First-principles data

| formula | system | theory | remark | transition level above valence band of amorphous ZrO2 (0/-1) [eV] |
|---|---|---|---|---|
| interstitial H near the interface of amorphous ZrO2 on amorphous Al2O3 | 2.8 Å into the amorphous ZrO2 from interface 1, bonded to 1 O at charge +1, bonded to 2 Zr at charge -1 | HISS | one site in one model; a metastable level in HSE06; the H stays a proton, with its electrons on the stack's own atoms; the same calculation in HSE06 missed its lab check | 3.73 |